{"formula": "CaNbPd6", "sg": "P4/mmm", "xc": "r²SCAN", "atomic volume [Å3/atom]": 16.1}